BaSrCdTeO6 [Cm]; RS-DDH; calculated band-gap energy 3.86 eV